Relaxed structures from a DFT study of As on In's site at the P core of the 90° Shockley partial in InP (F-43m)

They can include metastable forms and reference structures, such as a clean host or a free molecule. Learned potentials proposed many of the starting structures, and made any amorphous part.

The defect in the dipole's cell (AsIn287P288, charge -2), relaxed in r2SCAN:
576
Lattice="20.4103 -20.5032 0.021 22.9027 20.5032 -0.0398 0 0 16.707" pbc="T T T"
P 21.128 -7.266 0.002
P 28.296 -7.287 0.01
In 8.945 -6.369 0.006
In 23.539 -6.406 0.004
In 30.697 -6.435 0.042
P 37.671 -3.928 0.001
P 8.844 -3.814 0.007
P 23.666 -3.849 -0.004
In 18.924 -2.982 0
In 26.075 -2.97 0.001
P 19.366 -0.45 -0.004
In 29.216 0.294 0.038
In 8.185 0.401 0.03
In 21.779 0.433 -0.012
P 22.087 2.983 -0.004
In 24.516 3.844 0.001
In 17.384 3.906 0.001
P 17.444 6.45 0.012
P 24.613 6.405 -0.003
P 31.9 6.376 0.003
In 27.042 7.237 0.001
In 19.839 7.281 0.002
P 12.646 9.795 0
P 19.841 9.831 0.009
P 27.059 9.806 -0.01
In 15.029 10.664 0.049
In 22.238 10.687 -0.008
In 29.475 10.674 -0.003
P 22.177 13.245 -0.015
P 29.436 13.239 -0.024
In 17.375 14.034 0.001
In 24.583 14.094 -0.026
P 30.718 -3.895 0.052
P 3.532 -0.449 0.06
In 31.888 3.785 0.071
P 14.979 13.214 0.124
In 14.547 0.595 0.198
In 33.029 -2.871 0.416
P 33.968 -0.347 0.935
In 12.058 0.593 1.462
P 36.059 -0.604 1.673
P 12.747 -3.717 1.924
In 12.667 -6.295 2.023
P 30.33 -0.716 2.043
In 25.416 0.41 2.019
In 40.83 0.438 2.044
P 11.431 3.036 2.013
In 6.76 3.889 2.028
In 13.793 3.942 2.049
In 35.654 3.86 2.019
P 35.575 6.437 2.039
In 9.072 7.279 2.032
In 23.21 17.504 2.042
P 22.833 20.051 2.038
P 17.628 -17.511 2.072
In 20.034 -16.66 2.083
P 19.913 -14.105 2.083
P 27.089 -14.069 2.065
In 22.317 -13.26 2.086
In 15.083 -13.204 2.081
P 22.271 -10.706 2.086
P 29.452 -10.686 2.083
P 15.061 -10.636 2.081
In 24.669 -9.856 2.091
In 31.86 -9.883 2.102
In 10.214 -9.763 2.103
In 17.484 -9.799 2.088
P 31.832 -7.351 2.12
P 24.68 -7.313 2.091
P 10.226 -7.174 2.093
P 17.52 -7.238 2.096
In 27.082 -6.494 2.096
In 19.946 -6.397 2.093
P 27.103 -3.964 2.087
P 5.216 -3.825 2.099
P 20.089 -3.839 2.1
In 29.443 -3.051 2.097
In 36.454 -3.125 2.089
In 22.517 -2.971 2.088
In 7.638 -2.92 2.135
In 15.275 -2.926 2.058
P 15.909 -0.441 2.118
P 22.954 -0.435 2.07
In 4.782 0.422 2.125
In 18.284 0.427 2.112
P 4.397 2.969 2.063
P 18.515 2.985 2.088
P 25.74 2.968 2.069
P 33.228 3.015 2.129
In 20.914 3.847 2.089
In 28.22 3.771 2.077
P 21.013 6.406 2.09
P 28.267 6.355 2.077
P 13.845 6.475 2.087
In 30.699 7.219 2.112
In 16.246 7.276 2.099
In 23.418 7.267 2.086
P 16.238 9.821 2.123
P 23.439 9.829 2.082
P 30.71 9.809 2.082
In 18.631 10.667 2.098
In 25.852 10.68 2.077
P 18.574 13.217 2.098
P 25.809 13.245 2.066
In 20.959 14.086 2.075
In 28.223 14.117 2.068
P 20.822 16.641 2.054
In 34.181 -6.431 2.242
P 7.237 -0.382 2.249
P 34.08 -3.887 2.47
As 32.947 0.8 2.673
P 12.322 -0.422 3.853
In 36.981 0.439 3.932
P 39.518 -0.43 4.046
In 29.022 0.285 3.967
P 13.856 -7.176 4.146
In 11.639 -2.886 4.084
P 26.529 -0.469 4.121
In 1.127 0.421 4.142
P 14.93 2.973 4.122
P 36.857 2.989 4.112
P 7.881 3.097 4.138
In 39.286 3.831 4.115
In 10.272 3.935 4.112
P 10.262 6.475 4.122
In 34.322 7.242 4.142
P 29.505 13.303 4.149
P 24.427 16.638 4.134
In 19.607 17.541 4.122
P 21.231 -17.529 4.17
In 23.629 -16.673 4.176
P 16.287 -14.103 4.165
P 23.509 -14.12 4.175
In 18.701 -13.252 4.172
In 25.904 -13.266 4.172
P 11.422 -10.671 4.183
P 18.676 -10.69 4.172
P 25.851 -10.719 4.177
In 28.25 -9.888 4.178
In 13.834 -9.761 4.164
In 21.088 -9.838 4.176
P 28.238 -7.357 4.19
P 21.127 -7.28 4.177
In 30.644 -6.568 4.216
In 16.306 -6.361 4.181
In 23.534 -6.414 4.178
In 9.024 -6.241 4.185
P 30.562 -4.071 4.174
P 23.657 -3.861 4.179
P 37.674 -3.894 4.188
P 16.423 -3.799 4.191
P 9.059 -3.635 4.192
In 3.928 -3 4.176
In 18.892 -2.964 4.183
In 26.065 -2.991 4.173
P 3.535 -0.456 4.167
P 19.362 -0.433 4.241
In 14.719 0.4 4.194
In 21.8 0.426 4.184
P 29.427 2.862 4.159
P 22.103 2.98 4.17
In 17.319 3.835 4.167
In 24.533 3.834 4.153
P 31.913 6.304 4.202
P 17.41 6.395 4.185
P 24.629 6.403 4.164
In 19.809 7.248 4.176
In 27.057 7.249 4.158
In 12.658 7.29 4.174
P 12.64 9.826 4.184
P 19.825 9.804 4.181
P 27.086 9.827 4.158
In 15.038 10.647 4.212
In 22.222 10.67 4.17
In 29.506 10.717 4.161
P 22.166 13.228 4.161
In 17.371 14.059 4.188
In 24.569 14.082 4.151
In 31.914 3.688 4.258
P 14.998 13.185 4.26
In 8.362 0.579 4.378
In 32.793 -2.985 4.568
P 32.05 -0.592 5.289
In 10.847 0.584 5.65
P 30.013 -0.718 6.109
P 36.081 -0.493 6.114
In 40.796 0.42 6.12
P 17.605 -17.524 6.245
P 15.05 -10.659 6.246
In 25.401 0.424 6.216
P 11.439 3.031 6.175
P 25.723 2.976 6.245
In 28.186 3.788 6.209
In 35.63 3.826 6.243
In 13.829 3.857 6.225
P 13.839 6.412 6.244
P 28.257 6.367 6.245
P 35.561 6.397 6.233
In 9.07 7.266 6.225
In 23.415 7.253 6.249
P 30.706 9.813 6.249
In 25.848 10.664 6.244
P 25.798 13.227 6.236
In 20.956 14.093 6.244
In 28.211 14.093 6.229
P 20.813 16.65 6.213
In 23.203 17.513 6.217
P 22.837 20.064 6.182
In 20.017 -16.673 6.255
P 19.904 -14.114 6.263
P 27.086 -14.079 6.275
In 22.311 -13.265 6.265
In 15.071 -13.229 6.251
P 22.269 -10.709 6.267
P 29.45 -10.696 6.27
In 24.668 -9.852 6.262
In 31.852 -9.88 6.299
In 10.214 -9.772 6.268
In 17.475 -9.819 6.258
P 31.837 -7.351 6.315
P 17.52 -7.259 6.255
P 24.679 -7.305 6.272
P 10.225 -7.182 6.27
In 27.08 -6.487 6.275
In 19.944 -6.408 6.264
In 12.664 -6.301 6.258
P 5.193 -3.855 6.254
P 20.088 -3.853 6.262
P 27.113 -3.948 6.284
P 12.734 -3.716 6.267
In 29.507 -3.203 6.285
In 22.514 -2.983 6.267
In 36.458 -3.037 6.256
In 7.604 -2.929 6.257
In 15.241 -2.911 6.301
P 22.97 -0.451 6.261
P 6.991 -0.44 6.31
In 4.621 0.414 6.289
In 18.123 0.434 6.313
P 4.386 2.972 6.25
P 18.491 2.981 6.261
In 20.904 3.834 6.252
In 6.76 3.876 6.254
P 21.006 6.397 6.262
In 30.688 7.227 6.262
In 16.23 7.259 6.273
P 16.231 9.809 6.299
P 23.434 9.816 6.254
In 18.627 10.652 6.268
P 18.577 13.202 6.265
In 34.222 -6.511 6.382
P 15.66 -0.376 6.418
P 33.235 2.904 6.395
P 34.148 -3.982 6.477
In 33.76 0.383 6.829
P 10.576 -0.438 8.027
In 37.336 0.389 8.138
In 29.059 0.386 8.248
P 21.223 -17.53 8.344
P 16.28 -14.099 8.346
In 25.899 -13.212 8.347
In 13.836 -9.807 8.341
P 13.886 -7.234 8.322
In 16.325 -6.399 8.348
P 37.664 -3.926 8.338
P 16.473 -3.844 8.346
In 3.951 -2.989 8.349
In 11.261 -2.908 8.256
P 19.369 -0.453 8.346
P 39.735 -0.457 8.263
P 26.578 -0.449 8.301
In 1.103 0.416 8.339
In 21.783 0.431 8.327
P 29.391 2.936 8.319
P 36.877 2.93 8.318
P 7.94 2.973 8.319
P 22.089 2.981 8.343
P 15.01 3.106 8.338
In 24.519 3.84 8.331
In 39.285 3.841 8.304
In 10.3 3.887 8.275
P 10.261 6.432 8.305
P 24.614 6.401 8.342
In 12.661 7.246 8.332
In 27.042 7.232 8.333
In 34.305 7.236 8.322
P 27.058 9.801 8.335
In 22.235 10.686 8.342
In 29.475 10.665 8.338
P 22.172 13.245 8.334
P 29.435 13.232 8.325
In 24.579 14.091 8.325
P 24.442 16.649 8.305
In 19.612 17.489 8.311
In 23.618 -16.668 8.354
P 23.515 -14.109 8.353
In 18.698 -13.247 8.351
P 11.413 -10.677 8.361
P 18.67 -10.684 8.352
P 25.872 -10.665 8.353
In 21.085 -9.832 8.355
In 28.277 -9.828 8.354
P 21.123 -7.272 8.36
P 28.297 -7.28 8.364
In 8.943 -6.372 8.359
In 23.534 -6.409 8.362
In 30.704 -6.448 8.397
P 23.664 -3.851 8.366
P 30.773 -3.895 8.39
P 8.843 -3.817 8.36
In 18.919 -2.986 8.355
In 26.074 -2.977 8.368
P 3.53 -0.451 8.411
In 8.186 0.398 8.383
In 31.873 3.746 8.414
In 17.385 3.909 8.353
P 31.885 6.338 8.366
P 17.441 6.455 8.364
In 19.838 7.281 8.352
P 12.648 9.784 8.35
P 19.836 9.833 8.36
In 15.037 10.635 8.397
In 17.374 14.033 8.351
P 14.991 13.178 8.458
In 33.173 -3.073 8.639
In 14.55 0.594 8.55
P 33.95 -0.616 9.286
In 12.06 0.592 9.814
P 36.027 -0.636 10.1
P 12.744 -3.72 10.277
P 17.63 -17.513 10.42
In 20.037 -16.656 10.433
P 19.917 -14.1 10.435
P 27.089 -14.07 10.419
In 15.027 -13.276 10.436
In 22.322 -13.248 10.439
P 15.032 -10.692 10.436
P 22.286 -10.691 10.439
P 29.451 -10.689 10.438
In 17.458 -9.831 10.442
In 24.686 -9.828 10.444
P 24.716 -7.275 10.445
P 10.224 -7.179 10.445
In 19.933 -6.409 10.449
In 27.12 -6.429 10.448
In 12.664 -6.3 10.375
P 27.22 -3.875 10.446
P 5.214 -3.827 10.447
In 22.504 -2.975 10.449
In 15.271 -2.927 10.411
P 30.037 -0.514 10.402
P 22.922 -0.435 10.432
In 25.362 0.434 10.376
In 40.847 0.439 10.371
P 4.4 2.968 10.414
P 11.433 3.035 10.367
P 18.517 2.986 10.44
P 25.716 2.981 10.424
In 35.537 3.704 10.404
In 20.917 3.846 10.439
In 28.18 3.802 10.426
In 6.763 3.888 10.38
In 13.795 3.941 10.403
P 35.508 6.31 10.401
P 21.014 6.406 10.441
P 28.25 6.376 10.43
P 13.847 6.473 10.441
In 9.071 7.275 10.386
In 23.421 7.264 10.434
P 23.438 9.826 10.432
P 30.704 9.814 10.431
In 25.853 10.674 10.426
P 25.807 13.24 10.416
In 20.958 14.082 10.428
In 28.221 14.115 10.415
P 20.817 16.637 10.405
In 23.207 17.499 10.393
P 22.842 20.048 10.385
In 31.861 -9.904 10.454
In 10.211 -9.769 10.452
P 31.843 -7.372 10.471
P 17.507 -7.263 10.451
P 20.078 -3.849 10.458
In 36.5 -3.152 10.461
In 29.625 -3.054 10.47
In 7.636 -2.921 10.486
P 15.911 -0.442 10.47
In 4.784 0.421 10.473
In 18.286 0.428 10.461
In 30.683 7.227 10.456
In 16.248 7.276 10.458
P 16.236 9.822 10.489
In 18.63 10.667 10.452
P 18.57 13.218 10.452
In 34.217 -6.524 10.598
P 7.237 -0.383 10.601
P 33.03 2.871 10.566
P 34.145 -3.992 10.781
In 32.351 0.394 11.019
P 12.323 -0.421 12.205
In 37.102 0.421 12.313
In 11.637 -2.884 12.436
P 39.585 -0.438 12.399
In 28.845 0.402 12.447
P 21.241 -17.526 12.515
In 23.638 -16.667 12.526
P 16.283 -14.105 12.517
P 23.515 -14.113 12.526
In 18.701 -13.251 12.522
In 25.909 -13.256 12.524
P 11.418 -10.678 12.532
P 18.677 -10.689 12.524
P 25.858 -10.706 12.53
In 28.255 -9.874 12.53
In 13.83 -9.769 12.514
In 21.091 -9.834 12.528
P 21.135 -7.276 12.529
P 28.246 -7.336 12.54
P 13.852 -7.183 12.497
In 16.302 -6.366 12.533
In 23.542 -6.407 12.531
In 9.022 -6.238 12.535
P 30.639 -4.072 12.547
P 23.676 -3.853 12.528
P 16.416 -3.802 12.543
P 9.058 -3.632 12.544
In 3.929 -3.002 12.527
In 18.882 -2.964 12.536
In 26.088 -2.992 12.531
P 3.543 -0.457 12.517
P 26.444 -0.447 12.504
In 1.14 0.425 12.487
In 14.72 0.401 12.546
P 29.369 2.932 12.541
P 14.932 2.973 12.476
P 22.097 2.984 12.527
P 36.861 2.97 12.47
P 7.883 3.097 12.491
In 17.321 3.836 12.521
In 24.525 3.842 12.521
In 39.293 3.835 12.46
In 10.273 3.934 12.465
P 17.412 6.396 12.543
P 24.625 6.409 12.522
P 10.264 6.474 12.475
In 19.812 7.247 12.529
In 34.311 7.234 12.494
In 12.661 7.287 12.529
In 27.053 7.252 12.525
P 12.645 9.823 12.54
P 19.826 9.803 12.534
P 27.083 9.829 12.514
In 22.224 10.667 12.523
In 29.5 10.726 12.51
P 22.167 13.226 12.514
P 29.502 13.31 12.499
In 24.571 14.079 12.503
P 24.429 16.635 12.485
In 19.617 17.522 12.488
In 30.659 -6.589 12.562
P 37.679 -3.903 12.576
P 19.352 -0.434 12.597
In 21.786 0.433 12.55
In 31.861 3.772 12.646
P 31.882 6.356 12.57
In 15.042 10.647 12.588
In 17.377 14.049 12.552
In 8.362 0.579 12.732
P 15 13.188 12.663
In 32.926 -3.119 12.883
P 32.249 -0.632 13.498
In 10.848 0.584 14.003
P 30.187 -0.633 14.363
P 36.145 -0.486 14.457
In 40.843 0.432 14.481
P 11.439 3.032 14.529
P 22.868 20.064 14.533
P 17.627 -17.516 14.583
In 20.037 -16.664 14.601
P 19.915 -14.105 14.61
P 27.089 -14.075 14.626
In 22.321 -13.254 14.615
In 15.081 -13.218 14.607
P 22.281 -10.696 14.618
P 29.456 -10.687 14.619
P 15.055 -10.65 14.598
In 10.213 -9.76 14.616
In 17.48 -9.813 14.611
In 24.681 -9.834 14.616
P 17.523 -7.254 14.605
P 24.704 -7.283 14.622
P 10.224 -7.174 14.619
In 27.107 -6.45 14.632
In 19.947 -6.405 14.615
In 12.664 -6.296 14.608
P 5.194 -3.854 14.607
P 27.18 -3.902 14.628
P 20.089 -3.85 14.609
P 12.732 -3.713 14.618
In 29.583 -3.131 14.626
In 22.513 -2.98 14.615
In 36.456 -3.04 14.644
In 7.605 -2.927 14.61
P 22.957 -0.446 14.626
In 4.621 0.415 14.643
In 25.38 0.439 14.636
P 4.388 2.974 14.603
P 18.491 2.98 14.616
P 25.711 2.987 14.618
In 20.903 3.836 14.612
In 28.172 3.798 14.637
In 6.762 3.879 14.606
In 13.829 3.857 14.58
In 35.653 3.856 14.596
P 13.84 6.413 14.601
P 21.006 6.398 14.618
P 28.251 6.377 14.62
P 35.568 6.42 14.583
In 9.074 7.273 14.576
In 16.231 7.26 14.633
In 23.415 7.255 14.611
In 30.671 7.267 14.639
P 23.435 9.818 14.61
P 30.699 9.844 14.605
In 18.631 10.648 14.625
In 25.85 10.666 14.602
P 18.583 13.197 14.626
P 25.799 13.229 14.591
In 20.962 14.088 14.601
In 28.212 14.095 14.584
P 20.823 16.647 14.577
In 23.213 17.511 14.573
In 31.86 -9.871 14.651
P 31.845 -7.337 14.671
In 15.239 -2.91 14.654
P 6.991 -0.439 14.665
In 18.119 0.435 14.67
P 33.234 2.969 14.726
P 16.233 9.81 14.67
In 34.211 -6.443 14.771
P 15.657 -0.374 14.773
P 34.117 -3.894 14.963
In 33.872 0.498 15.143
P 10.575 -0.437 16.381
In 37.401 0.433 16.47
In 11.262 -2.906 16.61
P 26.658 -0.457 16.643
P 39.774 -0.451 16.611
P 36.93 2.967 16.646
In 10.3 3.89 16.628
In 39.328 3.862 16.644
P 21.223 -17.528 16.699
In 23.618 -16.668 16.707
P 16.302 -14.077 16.697
P 23.515 -14.109 16.705
In 18.716 -13.234 16.701
In 25.899 -13.213 16.698
P 18.68 -10.672 16.703
P 25.872 -10.668 16.705
P 11.419 -10.643 16.709
In 13.846 -9.787 16.692
In 21.093 -9.825 16.705
In 28.278 -9.832 16.703
P 13.891 -7.218 16.672
In 16.332 -6.389 16.699
P 16.477 -3.837 16.698
In 3.956 -2.987 16.706
In 1.106 0.419 16.704
P 29.434 2.885 16.686
P 7.94 2.976 16.673
P 15.009 3.106 16.692
P 10.261 6.436 16.657
In 12.661 7.255 16.686
In 34.319 7.278 16.672
P 24.448 16.651 16.662
In 19.616 17.492 16.67
